Relaxed structures from a DFT study of interstitial Ga at the 90° Shockley partial in Si (Fd-3m)

They can include metastable forms and reference structures, such as a clean host or a free molecule. Learned potentials proposed many of the starting structures, and made any amorphous part.

The defect in the dipole's cell (GaSi576, charge +1), relaxed in r2SCAN:
577
Lattice="18.8602 -18.9094 0.0129 21.0645 18.9094 -0.0214 0 0 15.3992" pbc="T T T"
Si 19.648 -16.149 0.013
Si 21.834 -15.346 0.016
Si 15.077 -12.992 0.007
Si 21.741 -12.99 0.013
Si 17.298 -12.201 0.013
Si 23.924 -12.161 0.014
Si 10.544 -9.877 0.008
Si 17.262 -9.837 0.011
Si 23.897 -9.821 0.013
Si 19.487 -9.054 0.013
Si 19.512 -6.695 0.017
Si 26.119 -6.705 0.013
Si 28.335 -5.957 0.038
Si 8.261 -5.886 0.004
Si 15.066 -5.901 0.006
Si 21.738 -5.907 0.018
Si 21.832 -3.552 0.023
Si 15.162 -3.534 0.007
Si 3.688 -2.758 0.014
Si 17.435 -2.76 0.011
Si 24.06 -2.76 0.025
Si 17.725 -0.41 0.019
Si 24.271 -0.407 0.037
Si 1.103 0.399 0.026
Si 19.96 0.397 0.008
Si 26.505 0.365 0.023
Si 20.247 2.746 0.013
Si 26.956 2.691 0
Si 34.02 2.72 0.008
Si 7.341 2.792 0.001
Si 13.739 2.894 0.019
Si 29.309 3.335 0.021
Si 22.495 3.545 0.016
Si 15.948 3.604 0.011
Si 36.235 3.555 -0.008
Si 29.362 5.771 -0.009
Si 16.013 5.939 0.01
Si 22.611 5.903 0.008
Si 31.603 6.625 -0.011
Si 18.223 6.71 0.005
Si 24.856 6.678 0.01
Si 24.891 9.045 0.001
Si 11.643 9.069 -0.009
Si 18.249 9.056 0.003
Si 13.848 9.829 0.02
Si 20.457 9.848 -0.004
Si 27.128 9.823 0.005
Si 13.83 12.164 0.048
Si 20.428 12.203 -0.009
Si 27.106 12.2 -0.006
Si 16.03 12.932 -0.013
Si 22.636 12.994 -0.01
Si 22.546 15.352 -0.014
Si 18.123 16.132 -0.017
Si 28.368 -3.619 0.074
Si 3.363 -0.398 0.077
Si 7.632 0.428 0.069
Si 30.581 -2.903 0.156
Si 13.341 0.612 0.266
Si 31.045 -0.678 0.827
Si 11.13 0.617 1.258
Si 33.329 -0.593 1.646
Si 11.718 -3.428 1.805
Si 10.575 2.869 1.762
Si 16.332 -16.145 1.932
Si 18.532 -15.343 1.937
Si 18.427 -12.988 1.935
Si 25.025 -12.959 1.924
Si 13.896 -12.261 1.93
Si 20.633 -12.198 1.936
Si 13.89 -9.868 1.925
Si 20.596 -9.843 1.935
Si 27.186 -9.82 1.913
Si 16.13 -9.067 1.938
Si 29.406 -9.101 1.933
Si 9.43 -9.049 1.934
Si 22.803 -9.045 1.94
Si 29.402 -6.784 1.947
Si 16.161 -6.691 1.943
Si 22.825 -6.696 1.942
Si 9.435 -6.643 1.924
Si 18.406 -5.912 1.943
Si 25.04 -5.916 1.938
Si 11.685 -5.828 1.866
Si 25.116 -3.566 1.949
Si 4.84 -3.536 1.942
Si 33.748 -2.887 1.913
Si 20.751 -2.756 1.947
Si 14.052 -2.704 1.911
Si 37.738 0.407 1.907
Si 23.586 2.745 1.941
Si 4.08 2.76 1.931
Si 16.959 2.751 1.94
Si 32.727 3.376 1.924
Si 19.182 3.546 1.94
Si 25.881 3.505 1.948
Si 6.23 3.609 1.905
Si 12.709 3.73 1.924
Si 32.718 5.792 1.912
Si 19.293 5.901 1.931
Si 25.975 5.874 1.931
Si 12.733 6.038 1.932
Si 28.249 6.6 1.935
Si 14.948 6.738 1.934
Si 21.516 6.699 1.93
Si 8.343 6.768 1.865
Si 28.27 9.01 1.919
Si 14.955 9.066 1.94
Si 21.555 9.057 1.924
Si 17.155 9.843 1.928
Si 23.78 9.847 1.922
Si 17.126 12.185 1.924
Si 23.76 12.21 1.917
Si 19.317 12.985 1.916
Si 25.983 13.007 1.918
Si 19.225 15.335 1.908
Si 21.409 16.142 1.909
Si 21.103 18.501 1.919
Si 31.597 -6.022 2.018
Si 18.504 -3.549 1.95
Si 27.328 -2.795 1.985
Si 7.062 -2.707 1.953
Si 14.52 -0.375 2.011
Si 20.97 -0.4 1.959
Si 27.53 -0.438 1.953
Si 4.489 0.415 1.998
Si 16.735 0.398 1.967
Si 23.209 0.405 1.95
Si 30.379 2.598 2.019
Si 31.582 -3.697 2.097
Si 6.799 -0.339 2.105
Si 29.727 0.312 2.423
Si 11.233 -0.343 3.464
Si 34.273 0.34 3.658
Si 9.468 3.684 3.697
Si 26.087 -9.073 3.845
Si 12.775 -9.036 3.842
Si 12.789 -6.636 3.822
Si 8.314 -3.392 3.85
Si 10.66 -2.651 3.753
Si 36.584 -0.42 3.763
Si 1.114 0.405 3.841
Si 33.994 2.702 3.816
Si 13.68 2.783 3.831
Si 36.217 3.532 3.825
Si 9.45 6.008 3.767
Si 31.605 6.629 3.844
Si 24.864 6.693 3.848
Si 18.24 9.035 3.848
Si 24.907 9.065 3.843
Si 20.447 9.836 3.849
Si 27.151 9.852 3.837
Si 20.42 12.192 3.841
Si 27.15 12.246 3.834
Si 22.626 12.984 3.84
Si 22.529 15.34 3.833
Si 18.117 16.143 3.825
Si 19.652 -16.147 3.863
Si 21.837 -15.342 3.867
Si 15.067 -13.012 3.85
Si 21.736 -12.992 3.862
Si 17.291 -12.215 3.857
Si 23.927 -12.195 3.859
Si 10.546 -9.876 3.855
Si 17.261 -9.851 3.858
Si 23.888 -9.853 3.86
Si 19.486 -9.063 3.86
Si 19.514 -6.704 3.863
Si 26.086 -6.746 3.861
Si 28.301 -6.045 3.864
Si 15.05 -5.874 3.866
Si 21.738 -5.909 3.866
Si 8.324 -5.808 3.857
Si 28.314 -3.739 3.882
Si 21.832 -3.554 3.868
Si 34.823 -3.609 3.864
Si 15.119 -3.497 3.874
Si 3.663 -2.767 3.857
Si 24.055 -2.763 3.87
Si 17.408 -2.747 3.877
Si 3.345 -0.407 3.866
Si 17.683 -0.395 3.941
Si 24.253 -0.408 3.867
Si 13.428 0.424 3.906
Si 19.937 0.402 3.906
Si 26.472 0.363 3.851
Si 20.25 2.75 3.867
Si 26.967 2.692 3.892
Si 7.296 2.893 3.856
Si 15.897 3.549 3.86
Si 22.498 3.551 3.862
Si 29.352 5.814 3.897
Si 15.992 5.899 3.856
Si 22.618 5.911 3.853
Si 18.206 6.685 3.855
Si 11.643 6.77 3.855
Si 11.64 9.088 3.863
Si 13.859 9.807 3.874
Si 13.85 12.129 3.903
Si 16.024 12.956 3.852
Si 30.446 -2.871 4.024
Si 29.31 3.414 3.954
Si 7.712 0.604 4.12
Si 29.857 -0.637 4.597
Si 9.911 0.608 5.125
Si 27.653 -0.622 5.596
Si 10.444 2.852 5.63
Si 11.708 -3.437 5.739
Si 33.441 -0.437 5.684
Si 37.701 0.393 5.691
Si 8.357 6.748 5.718
Si 21.111 18.508 5.734
Si 16.306 -16.158 5.775
Si 18.513 -15.358 5.785
Si 18.415 -12.999 5.785
Si 25.024 -12.944 5.798
Si 13.943 -12.207 5.775
Si 20.623 -12.209 5.788
Si 20.585 -9.854 5.788
Si 13.916 -9.832 5.765
Si 27.193 -9.829 5.765
Si 22.793 -9.063 5.785
Si 29.399 -9.069 5.798
Si 9.429 -9.05 5.781
Si 16.15 -9.049 5.78
Si 16.177 -6.683 5.78
Si 22.809 -6.718 5.791
Si 29.398 -6.748 5.807
Si 9.434 -6.649 5.78
Si 31.605 -6.016 5.831
Si 18.421 -5.908 5.787
Si 25.019 -5.949 5.787
Si 11.68 -5.834 5.761
Si 4.826 -3.554 5.771
Si 25.07 -3.616 5.797
Si 18.521 -3.55 5.789
Si 27.278 -2.909 5.789
Si 20.768 -2.753 5.794
Si 33.709 -2.8 5.767
Si 7.033 -2.711 5.765
Si 14.013 -2.697 5.824
Si 21.027 -0.402 5.808
Si 4.333 0.409 5.812
Si 23.254 0.409 5.799
Si 16.944 2.748 5.793
Si 4.084 2.772 5.779
Si 23.579 2.756 5.789
Si 19.177 3.54 5.79
Si 25.853 3.535 5.786
Si 32.862 3.509 5.771
Si 6.239 3.631 5.8
Si 12.656 3.584 5.759
Si 12.701 5.929 5.767
Si 19.29 5.898 5.782
Si 25.963 5.899 5.779
Si 32.787 5.882 5.763
Si 14.917 6.683 5.781
Si 21.516 6.691 5.78
Si 28.219 6.672 5.784
Si 14.945 9.018 5.788
Si 21.555 9.05 5.772
Si 28.255 9.054 5.772
Si 17.147 9.814 5.771
Si 23.779 9.836 5.77
Si 17.129 12.156 5.761
Si 23.755 12.199 5.762
Si 19.314 12.985 5.762
Si 25.976 12.991 5.758
Si 19.228 15.342 5.752
Si 21.414 16.146 5.756
Si 31.586 -3.694 5.871
Si 6.537 -0.376 5.877
Si 16.571 0.407 5.867
Si 30.636 2.684 5.856
Si 14.252 -0.335 5.957
Si 31.266 0.382 6.117
Si 9.815 -0.373 7.309
Si 10.409 -2.681 7.596
Si 26.691 0.348 7.57
Si 34.521 0.36 7.594
Si 9.463 3.676 7.589
Si 9.44 5.999 7.645
Si 19.651 -16.149 7.709
Si 21.836 -15.346 7.714
Si 15.075 -12.998 7.705
Si 21.742 -12.989 7.712
Si 17.296 -12.203 7.712
Si 23.926 -12.16 7.714
Si 10.551 -9.864 7.708
Si 17.263 -9.838 7.711
Si 23.899 -9.818 7.712
Si 12.786 -9.053 7.692
Si 19.488 -9.053 7.714
Si 26.106 -9.038 7.691
Si 12.814 -6.667 7.673
Si 19.516 -6.693 7.717
Si 26.126 -6.699 7.709
Si 8.261 -5.884 7.703
Si 15.069 -5.897 7.707
Si 21.743 -5.902 7.718
Si 28.341 -5.939 7.729
Si 28.387 -3.596 7.734
Si 34.828 -3.638 7.661
Si 8.187 -3.51 7.695
Si 15.165 -3.531 7.71
Si 21.841 -3.544 7.723
Si 3.69 -2.76 7.71
Si 17.438 -2.757 7.716
Si 24.073 -2.752 7.718
Si 17.734 -0.407 7.73
Si 24.396 -0.405 7.661
Si 36.735 -0.417 7.65
Si 1.11 0.399 7.709
Si 19.975 0.397 7.726
Si 20.251 2.747 7.717
Si 27.003 2.704 7.669
Si 34.024 2.698 7.695
Si 7.34 2.79 7.701
Si 13.738 2.894 7.721
Si 22.499 3.545 7.718
Si 29.314 3.46 7.692
Si 36.233 3.546 7.692
Si 15.946 3.605 7.714
Si 29.355 5.849 7.69
Si 16.013 5.94 7.712
Si 22.612 5.903 7.709
Si 31.61 6.644 7.685
Si 11.643 6.742 7.688
Si 18.222 6.711 7.705
Si 24.855 6.681 7.707
Si 24.891 9.048 7.7
Si 11.641 9.066 7.697
Si 18.25 9.056 7.701
Si 13.858 9.797 7.71
Si 20.457 9.849 7.696
Si 27.124 9.835 7.699
Si 13.848 12.12 7.724
Si 20.429 12.203 7.688
Si 27.104 12.208 7.691
Si 16.031 12.935 7.677
Si 22.637 12.994 7.688
Si 22.547 15.352 7.682
Si 18.122 16.13 7.674
Si 30.604 -2.869 7.825
Si 3.368 -0.399 7.768
Si 7.631 0.427 7.768
Si 13.338 0.613 7.97
Si 31.161 -0.615 8.261
Si 11.128 0.618 8.96
Si 33.343 -0.613 9.369
Si 11.718 -3.424 9.505
Si 10.574 2.869 9.463
Si 16.342 -16.146 9.624
Si 18.538 -15.341 9.635
Si 18.431 -12.986 9.633
Si 25.025 -12.957 9.625
Si 13.902 -12.256 9.628
Si 20.637 -12.194 9.635
Si 13.895 -9.863 9.624
Si 20.601 -9.839 9.635
Si 27.185 -9.818 9.613
Si 16.135 -9.063 9.637
Si 29.399 -9.09 9.636
Si 9.431 -9.039 9.632
Si 22.809 -9.038 9.639
Si 29.396 -6.768 9.646
Si 16.167 -6.686 9.643
Si 22.835 -6.689 9.641
Si 9.436 -6.635 9.624
Si 18.414 -5.907 9.644
Si 25.05 -5.905 9.635
Si 11.687 -5.823 9.566
Si 25.135 -3.555 9.642
Si 4.839 -3.536 9.643
Si 33.77 -2.905 9.601
Si 20.77 -2.75 9.649
Si 14.053 -2.702 9.612
Si 21.053 -0.4 9.648
Si 27.541 -0.434 9.59
Si 23.335 0.391 9.621
Si 37.767 0.409 9.571
Si 23.611 2.743 9.631
Si 4.079 2.761 9.63
Si 16.959 2.755 9.642
Si 32.742 3.38 9.608
Si 19.184 3.548 9.64
Si 25.901 3.498 9.62
Si 6.229 3.609 9.605
Si 12.707 3.731 9.626
Si 32.725 5.799 9.607
Si 19.293 5.903 9.632
Si 25.983 5.875 9.622
Si 12.733 6.038 9.634
Si 14.948 6.737 9.638
Si 21.517 6.699 9.631
Si 28.24 6.652 9.628
Si 8.341 6.769 9.566
Si 28.263 9.044 9.62
Si 14.956 9.064 9.644
Si 21.555 9.058 9.625
Si 17.156 9.843 9.625
Si 23.78 9.847 9.623
Si 17.128 12.184 9.615
Si 23.759 12.211 9.618
Si 19.319 12.983 9.613
Si 25.982 13.006 9.62
Si 19.229 15.332 9.599
Si 21.412 16.141 9.604
Si 21.122 18.502 9.602
Si 31.614 -6.082 9.68
Si 31.63 -3.779 9.694
Si 18.517 -3.543 9.652
Si 27.354 -2.785 9.654
Si 7.061 -2.707 9.653
Si 14.52 -0.373 9.713
Si 4.486 0.414 9.695
Si 16.734 0.401 9.67
Si 29.708 0.411 9.721
Si 30.376 2.691 9.657
Si 6.797 -0.34 9.805
Si 11.229 -0.343 11.164
Si 34.387 0.324 11.339
Si 36.667 -0.417 11.445
Si 9.467 3.686 11.398
Si 15.072 -13.013 11.546
Si 12.779 -9.029 11.54
Si 26.101 -9.047 11.545
Si 12.792 -6.63 11.521
Si 10.658 -2.651 11.453
Si 1.115 0.407 11.538
Si 34.003 2.688 11.506
Si 13.68 2.782 11.531
Si 36.228 3.528 11.52
Si 9.45 6.01 11.467
Si 31.613 6.643 11.536
Si 24.869 6.686 11.544
Si 18.239 9.038 11.549
Si 24.909 9.061 11.543
Si 20.446 9.837 11.55
Si 27.15 9.855 11.548
Si 20.419 12.193 11.542
Si 27.149 12.248 11.541
Si 16.032 12.945 11.549
Si 22.625 12.985 11.541
Si 22.527 15.341 11.533
Si 18.135 16.139 11.523
Si 19.656 -16.143 11.562
Si 21.841 -15.337 11.567
Si 21.742 -12.985 11.561
Si 17.295 -12.213 11.556
Si 23.934 -12.183 11.559
Si 10.551 -9.865 11.552
Si 17.266 -9.847 11.557
Si 23.9 -9.837 11.56
Si 19.491 -9.058 11.56
Si 19.524 -6.697 11.562
Si 26.11 -6.712 11.561
Si 28.324 -5.974 11.567
Si 15.053 -5.87 11.564
Si 21.75 -5.899 11.565
Si 8.323 -5.807 11.559
Si 28.362 -3.642 11.579
Si 34.843 -3.624 11.55
Si 15.122 -3.494 11.573
Si 21.857 -3.543 11.569
Si 8.312 -3.391 11.551
Si 30.578 -2.941 11.614
Si 3.662 -2.767 11.558
Si 17.414 -2.744 11.574
Si 24.09 -2.749 11.572
Si 30.504 -0.627 11.599
Si 3.344 -0.406 11.565
Si 17.706 -0.394 11.629
Si 24.357 -0.397 11.583
Si 13.424 0.425 11.605
Si 19.972 0.398 11.585
Si 26.614 0.381 11.577
Si 20.26 2.749 11.562
Si 26.981 2.723 11.584
Si 7.295 2.894 11.557
Si 22.511 3.544 11.553
Si 29.294 3.483 11.588
Si 15.896 3.553 11.562
Si 15.991 5.904 11.561
Si 22.622 5.906 11.55
Si 29.35 5.864 11.576
Si 18.205 6.688 11.555
Si 11.642 6.775 11.555
Si 11.639 9.095 11.562
Si 13.859 9.814 11.578
Si 13.85 12.137 11.601
Si 7.707 0.604 11.821
Si 9.907 0.608 12.826
Si 31.694 0.675 12.937
Si 10.444 2.853 13.33
Si 11.707 -3.438 13.438
Si 33.642 -0.472 13.402
Si 37.724 0.397 13.402
Si 30.626 2.753 13.443
Si 8.359 6.755 13.416
Si 21.124 18.511 13.442
Si 16.31 -16.156 13.476
Si 18.517 -15.354 13.486
Si 18.419 -12.995 13.485
Si 25.026 -12.94 13.497
Si 13.954 -12.201 13.472
Si 20.628 -12.204 13.487
Si 13.918 -9.827 13.463
Si 20.592 -9.847 13.487
Si 27.197 -9.82 13.464
Si 9.429 -9.053 13.482
Si 22.8 -9.052 13.484
Si 29.402 -9.053 13.493
Si 16.153 -9.047 13.479
Si 9.434 -6.65 13.48
Si 16.179 -6.681 13.478
Si 22.822 -6.704 13.491
Si 29.401 -6.727 13.504
Si 31.607 -5.986 13.532
Si 18.423 -5.906 13.485
Si 25.035 -5.927 13.49
Si 11.68 -5.836 13.46
Si 4.824 -3.554 13.474
Si 25.108 -3.587 13.503
Si 18.525 -3.549 13.485
Si 27.33 -2.862 13.525
Si 20.774 -2.752 13.49
Si 33.747 -2.834 13.469
Si 7.031 -2.71 13.467
Si 14.013 -2.698 13.521
Si 27.548 -0.538 13.546
Si 21.04 -0.401 13.496
Si 4.326 0.41 13.516
Si 23.272 0.407 13.491
Si 16.947 2.747 13.489
Si 4.084 2.774 13.479
Si 23.582 2.754 13.489
Si 19.18 3.539 13.483
Si 25.854 3.532 13.49
Si 32.888 3.529 13.465
Si 6.239 3.634 13.5
Si 12.656 3.585 13.457
Si 12.702 5.93 13.465
Si 19.291 5.898 13.479
Si 25.964 5.895 13.48
Si 32.794 5.902 13.461
Si 14.914 6.694 13.486
Si 21.519 6.689 13.476
Si 28.225 6.651 13.496
Si 14.939 9.033 13.498
Si 21.555 9.048 13.472
Si 28.259 9.041 13.481
Si 17.146 9.815 13.474
Si 23.78 9.833 13.469
Si 17.128 12.156 13.466
Si 23.754 12.198 13.463
Si 19.313 12.985 13.466
Si 25.975 12.991 13.464
Si 19.23 15.341 13.457
Si 21.415 16.147 13.46
Si 31.6 -3.654 13.579
Si 6.532 -0.375 13.579
Si 16.575 0.406 13.553
Si 14.255 -0.336 13.651
Ga 29.809 -0.112 14.213
Si 9.814 -0.374 15.009
Si 10.408 -2.683 15.295
Si 34.55 0.398 15.336
Si 9.464 3.678 15.288
Si 9.441 6.002 15.343
Si 12.782 -9.062 15.391
Si 26.104 -9.042 15.391
Si 12.81 -6.674 15.372
Si 34.831 -3.643 15.386
Si 8.187 -3.512 15.394
Si 36.752 -0.413 15.364
Si 11.645 6.745 15.383
